DFT results

| Formula | Symmetry | Case | Theory | Remark | Energy of formation [eV] |
|---|---|---|---|---|---|
| Ga4Al3As7 | P1 | neutral As interstitial, 42-atom cell, from the pure elements | rev-vdW-DF2 | doubtful: it includes the strain energy of another functional's geometry | 3.73 |
| Ba3CaTe4 | Cmmm | neutral O interstitial, 32-atom cell, from the pure elements | BEEF-vdW | doubtful: it includes the strain energy of another functional's geometry | -1.51 |
| S₂Se₃TeZn₆ | P4̄m2 | neutral Te_Se (site 1 of 2), 24-atom host supercell, chemical potentials taken from the elemental phases | PET-OMAD-S+D3(BJ) (machine-learned potential) | - | 0.75 |
| ordered MoS₁.₅Te₀.₅ | P2/m | neutral Sᵢ, 24-atom host supercell, chemical potentials taken from the elemental phases | optB86b-vdW | doubtful: it includes the strain energy of another functional's geometry | 1.04 |
| Fe₇Ni₂Pt₃ | P2/m | neutral V_Fe (site 2 of 5), 24-atom host supercell, chemical potentials taken from the elemental phases | DFT-HSE06 | doubtful: it includes the strain energy of another functional's geometry | 1.30 |
| B₄Co₂La₂Rh₃ | Fmmm | neutral B_Co, 33-atom host supercell, chemical potentials taken from the elemental phases | WC | doubtful: it includes the strain energy of another functional's geometry | 1.68 |
| Ir₄Mg₃Ta | P4/mmm | neutral Mg_Ta, 32-atom host supercell, chemical potentials taken from the elemental phases | OFR2 | doubtful: it includes the strain energy of another functional's geometry | 1.95 |
| PtRhSi₂Y | I4̄m2 | neutral V_Rh, 25-atom host supercell, chemical potentials taken from the elemental phases | DFT-r2SCAN | - | 1.84 |
| Sc5Pd2As | Fmmm | neutral Sc interstitial, 32-atom cell, from the pure elements | DFT-HSE06 | doubtful: it includes the strain energy of another functional's geometry | 3.33 |
| Si5C2Sn3 | Cm | neutral Si vacancy (next to 3 C), 30-atom cell, from the pure elements | PET-OMAD-S (machine-learned potential) | - | 3.98 |
| MgS₅Se₃Zn₇ | Cm | neutral V_Zn (site 5 of 7), 32-atom host supercell, chemical potentials taken from the elemental phases | DFT (LDA) | doubtful: it includes the strain energy of another functional's geometry | 3.89 |
| SeSr₆Te₅ | C2/m | neutral Se_Te (site 3 of 3), 36-atom host supercell, chemical potentials taken from the elemental phases | DFT-r2SCAN | - | -0.55 |
| CdSe₂Sn | P1̄ | neutral Cd_Sn (site 2 of 2), 24-atom host supercell, chemical potentials taken from the elemental phases | rev-vdW-DF2 | doubtful: it includes the strain energy of another functional's geometry | -0.20 |
| Cd3Zn2S5 | Imm2 | neutral Cd vacancy (site 1 of 2), 30-atom cell, from the pure elements | PET-MAD-S 1.6 (machine-learned potential) | - | 4.26 |
| Al₆Co₂Rh₃Ru | P4/mmm | neutral V_Ru, 48-atom host supercell, chemical potentials taken from the elemental phases | DFT-r2SCAN | doubtful | 1.50 |
| As₂HfMnO₈ | I4̄m2 | neutral Mn_As (site 2 of 2), 36-atom host supercell, chemical potentials taken from the elemental phases | DFT-PBEsol | not the ground state | -0.44 |
| AlY₂Zn | Amm2 | neutral Yᵢ, 24-atom host supercell, chemical potentials taken from the elemental phases | DFT-HSE06 | doubtful: it includes the strain energy of another functional's geometry | 2.66 |
| ordered AlP₀.₂Sb₀.₈ | I4̄ | neutral Sb_P, 40-atom host supercell, chemical potentials taken from the elemental phases | DFT-PBEsol | - | 0.92 |
| Nb₂S₈TaW | Imm2 | neutral Ta_Nb, 24-atom host supercell, chemical potentials taken from the elemental phases | r2SCAN+D3(BJ)-ATM | doubtful: the cells may differ in a second way, such as a distortion that only some of them made, so their differences needn't come from the stated change | -0.08 |
| CdFRaSb | P4/nmm | neutral Ra_Cd, 32-atom host supercell, chemical potentials taken from the elemental phases | PET-MAD-S 1.6 (machine-learned potential) | - | 0.80 |
| Al₄CuRu₃ | Pmmm | neutral V_Cu, 32-atom host supercell, chemical potentials taken from the elemental phases | DFT-PBEsol | - | 1.11 |
| AlBaGa | P4/nmm | neutral V_Ga, 24-atom host supercell, chemical potentials taken from the elemental phases | PET-MAD-S 1.6 (machine-learned potential) | - | 1.90 |
| Hf3Cu2Zn3 | P-62m | neutral Xe interstitial, 24-atom cell, from the pure elements | DFT-r2SCAN | - | 6.08 |
| C₃P₂Ti₅ | R3̄m | neutral P_C (site 2 of 2), 40-atom host supercell, chemical potentials taken from the elemental phases | DFT-HSE06 | doubtful: it includes the strain energy of another functional's geometry | 0.46 |